DFT results

With r2SCAN, we obtain for monoclinic tungsten dioxide (P21/c) a volumetric mass density of 10.77 g/cm3, a formation energy ΔE_cp relative to the most competing phases of 7 meV/atom, an atomisation energy per atom of 6.64 eV/atom and a DOS at E_F of 0.13 per eV per atom. In the lab, it shows a density of 10.8 g/cm³ (monoclinic, 298 K) and a cohesive energy of 6.71 eV per atom (heats of formation).

Calculations on CuMg4Ni2O8 (P-1) with r2SCAN+U yield a cell volume per atom of 9.7 Å^3/atom.

With r2SCAN, we obtain for Lu2Co3OsSi4 (P-4m2) a calculated bandgap of 0.00 eV.

With PBE, we obtain for NaMnO4 (P3121) a cell volume per atom of 24.8 Å^3/atom.